First-principles data

At the HSE06 level, Al2MgGeN4 in I-42m shows a computed lowest direct bandgap of 4.70 eV.

At the a calculation of effective masses (r²SCAN on HSE06's structure, without spin-orbit coupling) level, NbMg2N3 in C2/m shows a splitting between the top two valence bands at the VBM of 0.01 eV.

According to r²SCAN+rVV10, AlInMnS4 in I-4 has a formation enthalpy of -1.03 eV/atom.

At the AMSET without the carriers' screening of phonons (r²SCAN's bands fitted to HSE06's, with spin-orbit coupling) level, GaZnON in Pmc2_1 shows a relative contribution of polar optical phonons to hole scattering in the pure crystal at 300 K of 67 %, a best-to-worst-axis S²σ ratio at 300 K from AMSET, at the hole concentration that maximises the best-axis S²σ of 102.0, a maximum p-type power factor along the best axis at 300 K from AMSET of 19.2 μW/(cm K²), a σ (p = 10¹⁹ cm⁻³, 300 K, AMSET) of 30 S/cm and a μh (p = 10¹⁹ cm⁻³, 300 K, AMSET) of 19 cm²/Vs.

At the HSE06 level, ordered In0.75Al0.25Bi in P-43m shows an atomic volume of 36.7 A^3/atom.

At the r2SCAN level, Y2Zn15Ga2 in R-3m shows a shear modulus G of 61 GPa and an elastic modulus (E) of 149 GPa.

At the r2SCAN level, ordered Na0.75Li0.25GaSi2O6 in P2 shows a density ρ of 3.85 g/cc, a formation energy with respect to competing phases of 6 meV per atom and an E_coh of 5.74 eV/atom.

According to r²SCANh, BeLiAs in P4/nmm (remark: without LO-TO splitting) has a highest optical phonon frequency at Γ of 575 cm-1.

At the r2SCAN level, Fe3Zn10 in Fmm2 shows a formation enthalpy of -0.02 eV/atom.

According to strained cells' stresses (r²SCAN), ordered Hg0.5Cd0.5S in Pna2_1 has a longitudinal modulus used as AMSET input of 80 GPa.

At the r²SCAN+rVV10 level, AlCdSbS in R3m shows a r2SCAN Boltzmann-transport lattice thermal conductivity κl along the best-conducting direction at 300 K of 10.48 W/m-K.

According to r²SCAN+U, Li4Mn3Fe3Sb2O16 in P1 has a largest atom-resolved magnetic moment of 3.97 μB, a saturation magnetisation μ_0M_s of 0.12 T and a FM stabilisation energy against the most favourable competing order of -30 meV per magnetic atom.

According to HSE06, ordered Mg0.25Zn0.75O in Cm (remark: or more) has a minimum vertical separation between the two lowest conduction bands near the CBM (HSE06) of 3 eV.

At the r²SCAN+rVV10 level, TlCaAsO4·6H2O in Pmn2_1 shows a computed band gap of 4.94 eV.

At the HSE06 with spin-orbit coupling level, PtBiSbO6 in P-31c shows a m*_DOS,e (n side) of 2.45 m₀ and a computed offset of the lowest direct gap above the band gap of 0.05 eV.

According to r2SCAN, SnMnTl2Se4 in I-42m has an atomic volume of 28.2 A^3/atom.

According to r²SCAN+rVV10, orthorhombic indium(II) sulfide has a r2SCAN Boltzmann-transport lattice thermal conductivity κl along the best-conducting direction at 300 K of 8.41 W/m-K.

At the r²SCAN+rVV10 level, the (0001) surface of 1T-chromium diselenide shows a work function Φ of 6.10 eV.

According to Boltzmann equation in r²SCAN, with Li's mass set to 63.5, chalcopyrite lithium selenoindate in I-42d (temperature: 300, mass of: Li, mass: 63.5) has an off-diagonal share of the phonon thermal conductivity at 300 K from r2SCAN Boltzmann transport with one atomic species assigned a different mass of 2.19 %, a four-phonon contribution to the total scattering rate of heat-carrying phonons at 300 K with one element's mass modified (BTE, r2SCAN) of 15.3 %, a phonon MFP at 50% κL accumulation at 300 K from the r2SCAN BTE with the atomic mass of one element modified of 67.8 nm, a BTE-calculated LTC along the a axis at 300 K using r2SCAN with one element assigned a different mass of 4.32 W/m-K, a b-axis lattice thermal conductivity at 300 K (BTE, r2SCAN) with the atomic mass of one element changed of 4.32 W/m-K and a lattice thermal conductivity along the c axis at 300 K (BTE, r2SCAN, one element's mass modified) of 5.85 W/m-K.

According to HSE06, silver tetrathioarsenate in Pmn2_1 has a formation enthalpy of -0.17 eV/atom.

According to r2SCAN, double perovskite OsCoSr2O6 in I4/m has a computed band gap of 0.00 eV.

At the r2SCAN level, germanium shows a conduction-band effective mass of 0.06 m₀. As measured, it has an electron mass of 1.64 m_e (heavy electrons (larger of two masses)).

According to r²SCAN+U, W2GaNaO8 in P2/c has a shear modulus G of 51 GPa and an elastic modulus (E) of 132 GPa.

At the BSE on r²SCAN level, Freon 12 in Fdd2 shows a linear dichroism at the C 1s absorption edge of 21.30 Mb and a redshift of the first carbon K-edge peak from the conduction band onset by the Bethe-Salpeter equation of 5.2 eV.

At the r2SCAN level, Hf2NiN in Cmcm shows an atomic volume of 13.9 A^3/atom.

According to r2SCAN, the (10-10) surface of Sc2ZnN in P63/mmc has a surface energy per unit area of 1.04 J/m².

According to r²SCAN+U, MnMgF5 in C2/c has a lowest zone-center optical phonon frequency of -64 cm-1.

At the Boltzmann equation in r²SCAN+U level, CrZr2O6 in P-1 shows a proportion of κ_lat due to intermode phonon tunnelling at 300 K (Boltzmann transport, r²SCAN+U) of 6.36 % and a r2SCAN+U BTE mode-averaged phonon linewidth normalized by frequency at 300 K of 2.53 %.

According to r2SCAN, TbWC2 in Pnma has an atomic volume of 13.1 A^3/atom.

According to HSE06, Ag3KTeSe in C2/m has a computed band gap of 0.71 eV.

According to HSE06, Zr2MgO5 in Cmcm has a computed band gap of 6.10 eV.

According to r2SCAN, Zn2Pd2Ba in Fddd has an atomic volume of 22.4 A^3/atom.